DFT results

[LAK on r2SCAN geometries] amorphous oxide with a metal composition of In:Ga:Zn = 1:1:4, O atom (bonded to 1 In, 1 Ga and 2 Zn; 2.92 Å from the defect) at an O vacancy holding one H (charge +1; as H on metal; the missing O was bonded to 1 Ga and 2 Zn; nearest metals Ga at 1.7 Å, Zn at 1.9 Å, Zn at 2.9 Å, Ga at 3.4 Å and Zn at 3.4 Å) (remark: such values missed their lab check; a learned potential made the glass): ¹⁷O quadrupolar coupling constant C_Q = 3.48 MHz
[LAK on r2SCAN geometries] amorphous GaZnO_x (Ga/Zn = 1/1), O atom (bonded to 2 Ga and 2 Zn at 1.84 to 2.46 Å), defect-free, melt-quenched sample 1 (remark: such values missed their lab check; a learned potential made the glass; the sign means little, as η is near 1): ¹⁷O quadrupolar coupling constant C_Q = 1.99 MHz
[DFT (r2SCAN)] amorphous InGaZnO₄ (a-InGaZnO₄), O atom (bonded to 2 In and 1 Ga; to 3 In and 1 Ga without the defect; 3.25 Å from the defect) at interstitial H (charge +1; as a hydroxyl; nearest metals In at 2.6 Å, In at 2.7 Å, Ga at 3.0 Å, Ga at 3.0 Å and Zn at 3.4 Å) (remark: such values missed their lab check; a learned potential made the glass): ¹⁷O quadrupolar coupling constant C_Q = 4.75 MHz, ηQ = 0.26
[DFT (r2SCAN)] amorphous In-Zn oxide (In:Zn = 1:1), O atom (bonded to 4 In; 3.28 Å from the defect) at interstitial H (charge -1; as a hydroxyl; nearest metals In at 2.7 Å, In at 2.7 Å, In at 2.9 Å, In at 3.1 Å and Zn at 3.1 Å) (remark: such values missed their lab check; a learned potential made the glass; it may ionize in a larger cell; metals trap two of the electrons, and in HSE06 such forms are almost never as stable as charge +1; includes a lasting rearrangement of the glass): ¹⁷O quadrupolar coupling constant C_Q = -1.12 MHz, ηQ = 0.49
[HSE06 on r2SCAN geometries] amorphous oxide with a metal composition of In:Ga:Zn = 2:1:1, O atom (bonded to 1 Ga and 2 Zn at 1.82 to 2.00 Å), defect-free, melt-quenched sample 1 (remark: such values missed their lab check; a learned potential made the glass): ¹⁷O quadrupolar coupling constant C_Q = -4.91 MHz
[HSE06 on r2SCAN geometries] amorphous oxide with a metal composition of In:Ga:Zn = 5:1:6, O atom (bonded to 1 In, 1 Ga and 2 Zn at 1.91 to 2.22 Å), defect-free, melt-quenched sample 1 (remark: such values missed their lab check; a learned potential made the glass): ¹⁷O quadrupolar coupling constant C_Q = 2.03 MHz
[DFT (r2SCAN)] amorphous Ga₂O₃ (a-Ga₂O₃), O atom (bonded to 3 Ga; 3.08 Å from the defect) at an O vacancy holding one H (charge +1; as H on metal; the missing O was bonded to 3 Ga; nearest metals Ga at 1.7 Å, Ga at 2.5 Å, Ga at 2.6 Å, Ga at 3.6 Å and Ga at 3.6 Å) (remark: such values missed their lab check; a learned potential made the glass; includes a lasting rearrangement of the glass): ¹⁷O quadrupolar coupling constant C_Q = 3.44 MHz, ηQ = 0.23
[HSE06 on r2SCAN geometries] amorphous oxide with a metal composition of In:Ga:Zn = 3:1:2, O atom (bonded to 3 In and 1 Zn at 2.00 to 2.24 Å), defect-free, melt-quenched sample 4 (remark: such values missed their lab check; a learned potential made the glass; the sign means little, as η is near 1): ¹⁷O quadrupolar coupling constant C_Q = 2.80 MHz
[HSE06 on r2SCAN geometries] amorphous In-Ga-Zn oxide (In:Ga:Zn = 1:3:2), O atom (bonded to 2 Ga and 1 Zn at 1.82 to 2.02 Å), defect-free, quenched sample 2 (remark: such values missed their lab check; a learned potential made the glass): ¹⁷O quadrupolar coupling constant C_Q = 4.89 MHz
[LAK on r2SCAN geometries] amorphous In-Ga-Zn oxide (In:Ga:Zn = 1:1:2), O atom (bonded to 1 Ga and 2 Zn; 3.20 Å from the defect) at an O vacancy (charge +2; the missing O was bonded to 2 Ga and 1 Zn; nearest metals Zn at 1.9 Å, Ga at 2.2 Å, Zn at 2.5 Å, Zn at 2.6 Å and Ga at 2.9 Å) (remark: such values missed their lab check; a learned potential made the glass; includes a lasting rearrangement of the glass): ¹⁷O quadrupolar coupling constant C_Q = 4.92 MHz